Calculated properties

| Formula | Case | Method | Remark | Result |
|---|---|---|---|---|
| planar-constrained hexagonal h-AlN with 16.7% of the cations replaced by Mg and 16.7% by Hf | clamped to the wurtzite phase's (0001) plane at -3% biaxial strain, one quasi-random Al32Mg8Hf8N48 cell | r2SCAN+rVV10 | - | effective CN of Al 3.2; mean Al bond length 1.784 Å; effective CN of Mg 3.4; mean Mg bond length 1.923 Å; effective CN of Hf 4.0; mean Hf bond length 1.992 Å |
| monoclinic Hf0.5Zr0.5O2 of space group P21/c doped with Al at a 6.25% cation-site fraction and Cl at a 3.12% anion-site fraction | stress-free, one quasi-random Hf15Zr15Al2O62Cl2 cell | r2SCAN+rVV10 | - | effective CN of Al 5.1; mean Al bond length 1.914 Å; effective CN of Hf 6.5; mean Hf bond length 2.122 Å; effective CN of Zr 6.4; mean Zr bond length 2.136 Å |
| Hf0.5Zr0.5O2:(Al,Ta) in the polar Pca2₁ phase, on 6.25% and 6.25% of cation sites respectively | clamped to the polar phase's (001) plane at +2% biaxial strain, in its own lowest orientation, one quasi-random Hf14Zr14Al2Ta2O64 cell | r2SCAN+rVV10 | - | effective CN of Al 5.8; mean Al bond length 1.967 Å; effective CN of Hf 6.4; mean Hf bond length 2.122 Å; effective CN of Zr 6.4; mean Zr bond length 2.141 Å |
| non-polar orthorhombic (Pbcn) Hf0.5Zr0.5O2 with Al on 12.5% of the cation sites and Mo on 6.25% of the cation sites | stress-free, one quasi-random Hf13Zr13Al4Mo2O64 cell | r2SCAN+rVV10 | - | effective CN of Al 5.4; mean Al bond length 1.934 Å; effective CN of Hf 5.7; mean Hf bond length 2.071 Å; effective CN of Zr 5.7; mean Zr bond length 2.089 Å |
| zinc blende AlN with Be on 25% of the cation sites and Zr on 25% of the cation sites | stress-free, one quasi-random Al24Be12Zr12N48 cell | r2SCAN+rVV10 | - | effective CN of Al 4.0; mean Al bond length 1.897 Å; effective CN of Zr 4.0; mean Zr bond length 2.058 Å; effective CN of Be 3.6; mean Be bond length 1.805 Å |
| Pca2₁ ZrO2 with 12.5% Al on cation sites, compensated by vacancies on 3.12% of O sites | clamped to the polar phase's (001) plane at +2% biaxial strain, in its own lowest orientation, one quasi-random Zr28Al4O62 cell | r2SCAN+rVV10 | the best-oriented polar phase is strongly distorted | effective CN of Al 5.2; mean Al bond length 1.898 Å; effective CN of Zr 6.2; mean Zr bond length 2.130 Å; effective CN of O 3.0; mean O bond length 2.093 Å |
| planar-constrained hexagonal h-AlN with 8.33% of the cations replaced by Ca and 8.33% by Ti | clamped to the wurtzite phase's (0001) plane at +3% biaxial strain, one quasi-random Al40Ca4Ti4N48 cell | r2SCAN+rVV10 | - | effective CN of Al 4.1; mean Al bond length 1.909 Å; effective CN of Ca 4.8; mean Ca bond length 2.183 Å; effective CN of Ti 4.6; mean Ti bond length 1.965 Å |
| rock salt AlN with Ca on 12.5% of the cation sites and Sn on 12.5% of the cation sites | stress-free, one quasi-random Al36Ca6Sn6N48 cell | r2SCAN+rVV10 | - | effective CN of Al 5.5; mean Al bond length 2.053 Å; effective CN of Sn 5.8; mean Sn bond length 2.159 Å; effective CN of Ca 5.8; mean Ca bond length 2.274 Å |
| nonpolar layered hexagonal AlN in which the layers are held flat, magnesium substitutes for 6.25% of the cations and 2.08% of the nitrogen sites are left empty to compensate | stress-free, one quasi-random Al45Mg3N47 cell | r2SCAN+rVV10 | - | effective CN of Al 4.6; mean Al bond length 1.944 Å; effective CN of Mg 4.4; mean Mg bond length 2.047 Å; effective CN of N 4.7; mean N bond length 1.948 Å |
| (Si, C)-codoped Al0.75Sc0.25N in the layered hexagonal structure (buckling fixed at zero, 2.08% cation and 2.08% anion substitution, respectively) | stress-free, one quasi-random Al35Sc12SiCN47 cell | r2SCAN+rVV10 | - | effective CN of Al 4.5; mean Al bond length 1.967 Å; effective CN of Sc 4.9; mean Sc bond length 2.105 Å; effective CN of Si 4.1; mean Si bond length 1.836 Å |
| antipolar Pbca-HfO2 with 6.25% of the host cations replaced by aluminum and 6.25% by niobium | clamped to the polar phase's (001) plane at -2% biaxial strain, in its own lowest orientation, one quasi-random Hf28Al2Nb2O64 cell | r2SCAN+rVV10 | - | effective CN of Al 5.1; mean Al bond length 1.949 Å; effective CN of Hf 6.8; mean Hf bond length 2.131 Å; effective CN of Nb 6.5; mean Nb bond length 2.044 Å |
| zb-AlN:Be,Hf with Be on 12.5% and Hf on 12.5% of cation sites | stress-free, one quasi-random Al36Be6Hf6N48 cell | r2SCAN+rVV10 | - | effective CN of Al 4.0; mean Al bond length 1.894 Å; effective CN of Hf 4.0; mean Hf bond length 2.027 Å; effective CN of Be 3.8; mean Be bond length 1.831 Å |